First-principles data

AuTlGa (Imma) was studied in LAK (remark: doubtful: it includes the strain energy of another functional's geometry), where its alloy formation enthalpy from the I4/mcm parent compounds AuTl2 and AuGa2 equals 37.83 meV per atom.